{"formula": "NaHF2", "sg": "R-3m", "xc": "derived from diffusion Monte Carlo on cohesion (with LDA's fixed nodes, against r²SCAN+rVV10)", "decrease in cohesive energy E_coh with diffusion Monte Carlo (DMC) [eV atom⁻¹]": 0.01}
{"formula": "NaGaBr2Cl2", "sg": "Fmm2", "xc": "r²SCAN+rVV10", "computed E_gap [eV]": 4.27}
{"formula": "CsVI3", "sg": "P6_3/mmc", "xc": "r²SCAN+rVV10", "current spin polarization along the optimal direction [%]": 0.0, "maximum altermagnetic splitting ΔE_max [eV]": 0.00, "average altermagnetic spin splitting [eV]": 0.000, "altermagnetic (AM) stabilisation energy ΔE = min(E_non-AM) − min(E_AM) [meV per magnetic atom]": -1.4}
{"formula": "LiScGe", "sg": "P6_3mc", "xc": "r2SCAN", "shear modulus [GPa]": 62, "modulus of elasticity [GPa]": 145}
{"formula": "Li2WS4", "sg": "I-42m", "xc": "r2SCAN", "crystallographic density D_x [g/cm³]": 3.13, "energy relative to the most stable decomposition products [meV per atom]": 71, "cohesive energy E_c [eV atom⁻¹]": 4.24}
{"formula": "LiScTi2O6", "sg": "R3", "xc": "HSE06", "computed E_gap [eV]": 5.22}
{"formula": "V4SeS8I4", "sg": "P4/nmm", "case": "double counting: following, kelvin: 600", "xc": "PBEsol+DMFT at 600 K, paramagnetic", "DMFT bandgap E_g in the PM phase [eV]": 0.0, "largest persistent on-site moment along one axis in the paramagnetic DMFT solution [μB]": 1.2, "largest equal-time local moment ⟨m_z²⟩^(1/2) from dynamical mean-field theory (DMFT) [μB]": 2.01}
{"formula": "ZrC", "sg": "P6_3/mmc", "xc": "PBE", "crystallographic density D_x [g/cm³]": 6.21, "energy relative to the most stable decomposition products [meV per atom]": 551, "cohesive energy E_c [eV atom⁻¹]": 7.34, "electronic DOS g(E_F) [per eV per atom]": 0.30, "expt.": "ZrC (Fm-3m): density = 6.7 g/cm³ (theoretical density), cohesive energy = 360 kcal/mol"}